DFT results

With DFT-r2SCAN, we obtain for tetragonal SrHfZrIr₂ (I4̄m2) a nearest neighbours (Ir–Ir) of 2.65 Å, a nearest neighbours (Hf–Ir) of 2.70 Å, a nearest neighbours (Zr–Ir) of 2.70 Å and a nearest neighbours (Sr–Ir) of 3.46 Å. With DFT-r2SCAN, we obtain for tetragonal NiPdS₂ (P4̄m2) a nearest neighbours (Ni–S) of 2.20 Å and a nearest neighbours (Pd–S) of 2.32 Å.